First-principles data

## amorphous InGaZnO_x (In/Ga/Zn molar ratio 1/1/4), Zn atom (bonded to 4 O; 3.92 Å from the defect) at an O vacancy holding two H (charge +2; as one H on metal and a hydroxyl; the missing O was bonded to 4 Zn; nearest metals Zn at 2.0 Å, Zn at 2.3 Å, Zn at 2.3 Å, Zn at 2.3 Å and Zn at 3.5 Å)
LAK on r2SCAN geometries results
remark: such values missed their lab check; a learned potential made the glass
⁶⁷Zn C_Q: -16.7 MHz

## amorphous In-Ga-Zn oxide (In:Ga:Zn = 3:1:2), Zn atom (bonded to 4 O at 1.93 to 2.07 Å), defect-free, quenched sample 3
HSE06 on r2SCAN geometries results
remark: such values missed their lab check; a learned potential made the glass
⁶⁷Zn C_Q: -21.8 MHz

## InGaZnO₄ (amorphous, quench rate = 3 K/ps), Zn atom (bonded to 4 O at 1.94 to 2.01 Å), pristine structure from quench run 3
r2SCAN results
remark: such values missed their lab check; a learned potential made the glass
⁶⁷Zn C_Q: 15.7 MHz
quadrupolar asymmetry parameter ηQ: 0.71

## amorphous InGaZnO_x (In/Ga/Zn molar ratio 1/3/2), Zn atom (bonded to 4 O; 3.31 Å from the defect) at interstitial H (charge +1; as a hydroxyl; nearest metals Ga at 2.3 Å, Zn at 2.4 Å, Ga at 3.3 Å, Zn at 3.3 Å and Zn at 3.4 Å)
r2SCAN results
remark: such values missed their lab check; a learned potential made the glass
⁶⁷Zn C_Q: -38.6 MHz
quadrupolar asymmetry parameter ηQ: 0.66

## amorphous In-Zn oxide (In:Zn = 1:3), Zn atom (bonded to 4 O; 3.15 Å from the defect) at an O vacancy holding two H (charge 0; as two H on metals; the missing O was bonded to 2 In and 2 Zn; nearest metals Zn at 1.9 Å, Zn at 2.3 Å, In at 2.4 Å, In at 2.6 Å and Zn at 2.7 Å)
r2SCAN results
remark: such values missed their lab check; a learned potential made the glass; includes a lasting rearrangement of the glass
⁶⁷Zn C_Q: 20.4 MHz
quadrupolar asymmetry parameter ηQ: 0.30

## amorphous In-Ga-Zn oxide (In:Ga:Zn = 1:1:2), Zn atom (neighbours O at 1.95, 2.00 and 2.03 Å; H at 1.69 Å; nearest metal In at 2.85 Å; 1.69 Å from the defect) at interstitial H (charge -1; as H on metal; nearest metals Zn at 1.7 Å, In at 1.9 Å, Ga at 2.9 Å, Zn at 3.4 Å and Zn at 3.5 Å)
r2SCAN results
remark: such values missed their lab check; a learned potential made the glass; usually not the lowest form at this charge
⁶⁷Zn C_Q: 21.4 MHz
quadrupolar asymmetry parameter ηQ: 0.50

## amorphous Ga-Zn oxide (Ga:Zn = 1:5), Zn atom (bonded to 4 O; 3.12 Å from the defect) at interstitial H (charge -1; as a hydroxyl; nearest metals Zn at 2.4 Å, Zn at 2.4 Å, Zn at 2.6 Å, Zn at 2.6 Å and Zn at 2.7 Å)
r2SCAN results
remark: such values missed their lab check; a learned potential made the glass; metals trap two of the electrons, and in HSE06 such forms are almost never as stable as charge +1; includes a lasting rearrangement of the glass
⁶⁷Zn C_Q: 23.8 MHz
quadrupolar asymmetry parameter ηQ: 0.78

## amorphous InGaZnO_x (In/Ga/Zn molar ratio 4/2/3), Zn atom (bonded to 5 O; 2.36 Å from the defect) at interstitial H (charge -1; as a hydroxyl; nearest metals Zn at 2.4 Å, In at 2.6 Å, In at 2.6 Å, In at 3.0 Å and In at 3.0 Å)
r2SCAN results
remark: such values missed their lab check; a learned potential made the glass; it may ionize in a larger cell; metals trap two of the electrons, and in HSE06 such forms are almost never as stable as charge +1; includes a lasting rearrangement of the glass
⁶⁷Zn C_Q: -10.7 MHz
quadrupolar asymmetry parameter ηQ: 0.85

## amorphous In-Zn oxide (In:Zn = 1:1), Zn atom (neighbours O at 1.96, 1.97, 1.97 and 1.98 Å; nearest metal In at 2.94 Å; 2.2 Å from the defect) at an O vacancy (charge +2; the missing O was bonded to 2 In and 1 Zn; nearest metals In at 2.1 Å, Zn at 2.2 Å, In at 2.3 Å, Zn at 2.9 Å and In at 2.9 Å)
LAK on r2SCAN geometries results
remark: such values missed their lab check; a learned potential made the glass
⁶⁷Zn C_Q: -10.3 MHz
quadrupolar asymmetry parameter ηQ: 0.83

## amorphous InGaZnO_x (In/Ga/Zn molar ratio 2/1/2), Zn atom (bonded to 4 O at 1.93 to 2.05 Å), pristine structure from quench run 1
LAK on r2SCAN geometries results
remark: such values missed their lab check; a learned potential made the glass
⁶⁷Zn C_Q: -21.5 MHz

## amorphous In-Zn-O with In:Zn = 1:5, Zn atom (bonded to 4 O at 1.92 to 2.10 Å), pristine structure from quench run 1
HSE06 on r2SCAN geometries results
remark: such values missed their lab check; a learned potential made the glass
⁶⁷Zn C_Q: 19.4 MHz

## amorphous In-Ga-Zn oxide (In:Ga:Zn = 5:1:6), Zn atom (bonded to 4 O; 3.92 Å from the defect) at an O vacancy holding two H (charge +2; as one H on metal and a hydroxyl; the missing O was bonded to 1 In, 1 Ga and 1 Zn; nearest metals Zn at 1.7 Å, Ga at 2.0 Å, In at 2.8 Å, Zn at 3.3 Å and Zn at 3.3 Å)
LAK on r2SCAN geometries results
remark: such values missed their lab check; a learned potential made the glass
⁶⁷Zn C_Q: 33.5 MHz

## amorphous InGaZnO_x (In/Ga/Zn molar ratio 1/3/6), Zn atom (bonded to 4 O at 1.98 to 2.08 Å), pristine structure from quench run 3
r2SCAN with semicore states results
remark: such values missed their lab check; a learned potential made the glass
⁶⁷Zn C_Q: -19.5 MHz

## amorphous In-Zn-O with In:Zn = 1:2, Zn atom (bonded to 4 O at 1.96 to 2.00 Å) (the highest in coupling of 3 such), pristine structure from quench run 1
HSE06 on r2SCAN geometries results
remark: such values missed their lab check; a learned potential made the glass
⁶⁷Zn C_Q: 23.1 MHz

## amorphous InGaZnO_x (In/Ga/Zn molar ratio 2/1/1), Zn atom (bonded to 4 O; 3.98 Å from the defect) at an O vacancy holding one H (charge +1; as H on metal; the missing O was bonded to 4 In; nearest metals In at 2.0 Å, In at 2.3 Å, In at 2.5 Å, In at 2.7 Å and In at 3.6 Å)
r2SCAN results
remark: such values missed their lab check; a learned potential made the glass
⁶⁷Zn C_Q: 18.4 MHz
quadrupolar asymmetry parameter ηQ: 0.65

## amorphous InGaZnO_x (In/Ga/Zn molar ratio 5/1/3), Zn atom (bonded to 4 O; 3.90 Å from the defect) at an O vacancy holding one H (charge +1; as H on metal; the missing O was bonded to 3 In and 1 Zn; nearest metals In at 2.0 Å, In at 2.2 Å, Zn at 2.2 Å, In at 2.7 Å and In at 3.5 Å)
r2SCAN results
remark: such values missed their lab check; a learned potential made the glass
⁶⁷Zn C_Q: 21.4 MHz
quadrupolar asymmetry parameter ηQ: 0.13